First-principles data

At the r²SCAN level, an V atom inserted into amorphous Ru46W28N26 (relaxed from the largest voids, mean over sites) (remark: not checked against measurements; a learned potential made the glass; the glass settled further at some sites) shows a solution energy (against bulk V) of -0.99 eV.
According to r²SCAN, a Zr dopant on a Si site (Zr_Si) in rhodium monosilicide [Pnma] (rich limits set by the pure elements or spontaneous vacancies, ignoring other compounds) (remark: not checked against measurements) has a solution energy (Rh-rich, Zr from bulk Zr) of -0.23 eV and a solution energy (Si-rich, Zr from bulk Zr) of 1.47 eV.
At the PBEsol on rescaled r²SCAN geometries level, a Br interstitial defect (Br_i) in Al3 Ru2 [I4/mmm] (most stable site, Br next to 2 Al and 4 Ru, host Al displaced off the lattice sites, Br taken from Br2 gas) (remark: not checked against measurements; the small cell strains the interstitial, raising its energy) shows a solution energy (without zero-point energy) of 5.69 eV and a solution energy (with zero-point energy from r2SCAN) of 5.73 eV.
At the optB86b-vdW on r²SCAN geometries level, a Cd dopant on a N site (Cd_N) in C1 N1 Ti2 [I4_1/amd] (an ordered alloy) (remark: not checked against measurements) shows a solution energy (against bulk Cd and N2) of 8.79 eV.